Computed values

## elementary step SiBr₃I* → SiBr₃* + I* on the Si-terminated (210) surface of TiSi (cell with b < c < a)
r²SCAN+rVV10//rev-vdW-DF2 results
remark: not checked against measurements
ΔEr (each adsorbed species calculated separately): -1.85 eV

## CHNH₂(ads) → NH₂(ads) + CH(ads) on Ru(0001)
rev-vdW-DF2 results
carbon-nitrogen distance in the activated complex (bond being broken): 1.98 angstrom
ν‡ (magnitude of the imaginary frequency, fixed slab): 422 1/cm
Q_ads^TS (Bader, net): -0.54 e
ZPE difference between transition state and initial state: -0.12 eV

## interstitial B in a stack of amorphous Al2O3 between Mo(110) electrodes, 1.6 Å from the electrode's outer plane at interface 1, 8.9×10¹³ per cm²
HSE06 hybrid DFT results
remark: one site in one model
number of electrons the electrode gains from the defect, from Bader analysis: -0.87
Bader effective charge of the B atom (negative = electrons gained): -2.10 e

## alpha-quartz SiO2 (space group P3221), vacancy of Si next to interstitial H, charge -3, atom: O with 1 Si at 1.54 Å, 1.7 Å from the defect
PBEsol ΔSCF on r²SCAN geometries results
remark: such values missed their lab check; an unsure alignment
O 1s core-level shift relative to the perfect crystal: -5.75 eV

## bare TiN(100), surface Ti atom (bonded to H and 5 N; 0.1 Å below the adsorbate-free surface's top heavy atom; one of 2 alike) beside intact adsorbed trisilylamine, coverage 0.86 per nm²
r²SCAN ΔSCF on r²SCAN+rVV10 geometries results
remark: its lab check passed, but had no case like this; at best metastable, as a reacted form is lower
titanium 2p3/2 core-electron binding energy shift (ΔCEBE) from the same level in the substrate: 0.08 eV
Ti 2p3/2 BE shift from the substrate line (initial-state part only): 0.16 eV
Ti 2p3/2 final-state shift vs. the substrate line: -0.08 eV

## clean (100) facet of the cubic polymorph of TaN (distorted structure), surface Ta atom (bonded to 5 N, and to Cl of the adsorbate; 0.6 Å below the adsorbate-free surface's top heavy atom; one of 2 alike) beside reacted SiH2Cl2 (split into ClH2Si (on Ta) and Cl (on Ta)), adsorbed at a surface density of 0.65 × 10¹⁴ per cm²
r²SCAN ΔSCF on r²SCAN+rVV10 geometries results
remark: its lab check passed, but had no case like this; the thin slab distorts; the surface is metastable, as it has a lower form; the slab is probably too thin, so it may be 0.4 eV off; its calibration, in a metal, may not carry over; other products may be lower
Ta 4f7/2 BE (vs. EF, one-point calibration to experiment): 23.95 eV

## SiCO glass without hydrogen (carbon content 9 at.%, represented by Si₄₂C₁₀O₆₄), one He atom
transition-state theory on PBE0-D3(BJ) on r²SCAN+rVV10 geometries results
remark: not checked against measurements; the glass is a bond-switching model; uncertain by an order of magnitude or more; a real film may be far more permeable; in some cells the top is approximate, as no saddle converged
median log10 gas permeability over 5 cells (mol·m⁻¹·s⁻¹·Pa⁻¹, dilute limit, 25 °C): -15.0
median log10 gas permeability over 5 cells (mol·m⁻¹·s⁻¹·Pa⁻¹, dilute limit, 200 °C): -14.2
median log10 gas permeability over 5 cells (mol·m⁻¹·s⁻¹·Pa⁻¹, dilute limit, 400 °C): -13.8
median log10 gas permeability over 5 cells (mol·m⁻¹·s⁻¹·Pa⁻¹, dilute limit, 900 °C): -13.3

## gaseous CS2⁻, doublet, anion of: carbon disulfide
ωB97X-D3(BJ) results
C–S interatomic distance (central atom to ligand): 1.624 angstrom
θ(S–C–S): 145 degrees

## GaN (wurtzite), B content 16.7% of cation sites, biaxially strained (-3%) (0001) film, single Ga₄₀B₈N₄₈ SQS, coherent polarization reversal through the layered hexagonal phase
DFT (PBEsol) results
spontaneous polarisation along c, taken as half the switched charge: 153.9 μC/cm²

## gaseous TiHF⁻, doublet, anion of: fluorohydridotitanium
ωB97X-D3(BJ) results
remark: a ground state's spin is unsure
internuclear separation R(Ti–H): 1.821 angstrom
internuclear separation R(Ti–F): 1.851 angstrom
angle F-Ti-H: 127 degrees

## TaP (space group I41md), slip by [010] on (001), between atomic planes 1.90 Å apart
LDA on r²SCAN geometries results
remark: not checked against measurements
unstable stacking fault energy γ_usf with relaxation only normal to the slip plane: 2537 mJ/m²

## IrO₃* on Ir(111)
detailed balance with unit sticking on RPBE//rev-vdW-DF2 results
remark: the same calculation in rev-vdW-DF2 missed its lab check on binding energies
log10(k_des/s⁻¹) at 200 °C: -1.8
log10(k_des/s⁻¹) at 300 °C: 1.6
log10(k_des/s⁻¹) at 400 °C: 3.9

## ferroelectric orthorhombic hafnium dioxide, Mo_Hf
r²SCAN with HSE06 band edges results
remark: less sure for a partly filled d or f shell; the host's gap may be too narrow
(+2/+1) double donor level above the valence band: 2.32 eV
(+2/+1) double donor level below the conduction band: 3.77 eV
(+1/0) donor level above the valence band: 2.61 eV
(+1/0) donor level below the conduction band: 3.47 eV
(0/−1) acceptor level above the valence band: 3.90 eV
(0/−1) acceptor level below the conduction band: 2.18 eV

## amorphous Ga2O3, Ga atom (bonded to 4 O; 3.67 Å from the defect) at interstitial H (charge -1; as a hydroxyl; nearest metals Ga at 2.3 Å, Ga at 2.5 Å, Ga at 2.6 Å, Ga at 2.9 Å and Ga at 3.2 Å)
HSE06 on r²SCAN geometries results
remark: such values missed their lab check; a learned potential made the glass; metals trap two of the electrons, and in HSE06 such forms are almost never as stable as charge +1; includes a lasting rearrangement of the glass; the sign means little, as η is near 1
gallium-71 quadrupolar coupling C_Q: 13.9 MHz

## TS for the homogeneous vapor-phase exchange of ligands that converts SiBr₄ and AlCl₃ into SiBr₃Cl and AlBrCl₂, singlet pathway
ωB97X-D3(BJ) results
r(Si–Br) for the bond being broken: 2.52 angstrom
Mayer bond order for the Si-Br bond being cleaved: 0.66
r(Al–Cl) for the bond being broken: 2.24 angstrom
Mayer bond order for the Al-Cl bond being cleaved: 0.73
Si-Cl distance (forming bond): 2.35 angstrom
MBO of the forming Si–Cl bond: 0.66

## near-interfacial V_O defect with one H atom added, a-Al₂O₃ on a-SiO₂, 0.6 Å deep in a-Al₂O₃, measured from interface 1
HISS results
remark: one site in one model; a metastable level in HSE06; the passivant doesn't stay bonded at the defect; includes a wider rearrangement of the stack; an unsure charge correction; its depth differs with its charge; the same calculation in HSE06 missed its lab check
trap energy ET − EV for the +3/+2 transition, with respect to the a-Al₂O₃ valence band: 4.89 eV

## InGaZnO₄ in the amorphous phase, O atom (bonded to 1 In and 3 Zn at 1.90 to 2.18 Å), no defects, quench #8
r2SCAN meta-GGA results
remark: such values missed their lab check; a learned potential made the glass
¹⁷O NMR quadrupolar coupling parameter C_Q: 0.58 MHz
electric field gradient asymmetry parameter: 0.07

## Cu(111) (clean surface), C atom (bonded to 3 F, and to Cu of the surface) of intact adsorbed CF3, adsorbed at a surface density of 1.14 × 10¹⁴ per cm²
RPBE ΔSCF on r²SCAN+rVV10 geometries results
remark: not checked against measurements
ΔBE(C 1s) vs. C bonded to 4 H in gas-phase CH₄, after adding the work function Φ of the adsorbate-free surface: 2.70 eV

## borophosphosilicate glass with three B and two P to 14 Si (modelled as Si28B6P4O75), reaction P-O + NH3 → P-NH2 + H-O of one molecule with one P-O bond, at one 1.57 Å bond picked as typical, with the attacked P bonded to 4 O, and the leaving O to 1 P and 1 Si at an angle of 138° to the bond, with the molecule beside it, before it reacts
r²SCAN+rVV10 results
remark: the glass is a bond-switching model; other bonds change too
P···O separation of the attacked centre and the leaving atom: 1.55 angstrom
separation between the P under attack and the incoming molecule's N: 3.57 angstrom
distance between the N of the molecule and the transferred H: 1.03 angstrom
O(leaving)–H(transferred) distance: 4.24 angstrom

## tetragonal Hf₀.₅Zr₀.₅O₂ in P42/nmc with Al at 3.12% and Sc at 3.12% of the cation sites and O vacancies at 1.56% of the O sites for charge neutrality, zero stress, one Hf₁₅Zr₁₅AlScO₆₃ special quasirandom structure (SQS)
r²SCAN+rVV10 results
remark: this method missed its lab check; the tetragonal cell is distorted, and is tetragonal only on average
⟨ε^S⟩, static relative permittivity: 37.1
lowest eigenvalue of the clamped static dielectric tensor: 19.7
intermediate principal static dielectric constant at constant strain: 38.9
maximum principal value of the clamped static dielectric tensor (constant strain): 52.8

## clean C54-TiSi₂(001), reacted Sn(NMe2)4 (split into C2H6NSn (on Si and Ti), 2 × C2H6N (on Ti) and C2H6N (on Si)), adsorbed at a surface density of 0.64 × 10¹⁴ per cm²
r²SCAN on r²SCAN+rVV10 geometries results
remark: the thin slab distorts; the surface is metastable, as it has a lower form; other products may be lower
surface work function in the presence of the adsorbate: 3.29 eV

## GaPtLi₂ (space group F4̄3m, no. 216), (110) surface orientation, in-plane transport direction orthogonal to [11̄0], no grain boundaries, purely diffuse surface scattering
r²SCAN + a Boltzmann size-effect model results
remark: not checked against measurements; its bulk resistivity comes from a calculation that missed its lab check
295 K resistivity of a square nanowire, 5 nm × 5 nm cross-section: 29.7 μΩ cm
295 K resistivity of a square nanowire, 10 nm × 10 nm cross-section: 18.8 μΩ cm
295 K resistivity of a square nanowire, 20 nm × 20 nm cross-section: 13.4 μΩ cm

## bare rutile TiO2(110), etch step *Ti + *OH + HBr(g) → *Ti-Br + H2O(g) (HBr turning OH into H2O; once the site has reacted with 1 HBr), 1.15 nm² cell
ωB97M-V//r²SCAN+rVV10 results
remark: not checked against measurements; a better way to the gas may need less; sensitive to the slab's thickness
reaction energy of the product desorption step: 1.99 eV

## amorphous Al₂O₃ surface with an OH density of 7.2 nm⁻², reaction triazole → C2H2N3* + H* (by N-H scission; triazole = 1,2,4-triazole), supercell area 1.11 nm², p_gas = 10 Pa
transition-state theory on optB88-vdW//r²SCAN+rVV10 results
remark: r2SCAN+rVV10 missed its lab check on sticking probabilities; includes a surface proton's move; one patch of a glass that a learned potential made; other bonds change too; the slab has a lower form; with estimated vibrations
log10(k/s⁻¹) from the adsorbed state at 250 °C: 4.2